| formula | space group | functional | average electron effective mass [m0] |
|---|---|---|---|
| tetragonal CsCuNa2Se2 | P4mm | LDA | 0.11 |